CrPd2Ag (space group P4/mmm)
functional: r²SCAN
volume: 15.4 Å³ per atom

Rh-Co compound RhCo$_4$ (space group R$\bar{3}$m)
functional: PET-OMat-S (machine-learned potential)
shear modulus (Hill average): 102.8 GPa
Young's modulus (Hill average): 258.1 GPa
elastic constant C11: 347.7 GPa
elastic constant C12: 106.9 GPa
elastic constant C13: 78.46 GPa
elastic constant C33: 360.1 GPa

Fe-Rh-Cu compound Fe$_4$Rh$_5$Cu (space group P4/mmm), (101) facet, film 8.8 angstroms in thickness
functional: PBEsol
surface energy: 2.60 J/m²

potassium lithium tin telluride K$_2$Li$_2$SnTe$_4$ (space group Fmm2), (110) facet, film 17.3 angstroms in thickness
functional: MACE-MPA-0+D3(BJ) (machine-learned potential)
surface energy: 0.32 J/m²

Nb$_2$WSe$_2$Te$_4$ (space group P3m1), neutral Nb vacancy (site 1 of 2), 36-site supercell
functional: TASK
density of states within about 0.4 eV of the Fermi level: 0.393 states/eV per atom

mercury zinc telluride Hg$_2$ZnTe$_3$ (space group I$\bar{4}$m2)
functional: TM
remark: doubtful: it includes the strain energy of another functional's geometry
formation energy: -0.15 eV per atom

Mn5Ir (space group P-62m)
functional: HSE06
theoretical band gap: 0.00 eV

lutetium nickel aluminum germanide Lu$_3$NiAl$_3$Ge$_2$ (space group P$\bar{6}$2m)
functional: r²SCAN
lattice constant a: 6.798 Å
lattice constant c: 4.075 Å
density: 8.244 g/cm³
mean distance to the nearest neighbour: 2.652 Å
mean distance from Lu to its 11 nearest neighbours: 3.031 Å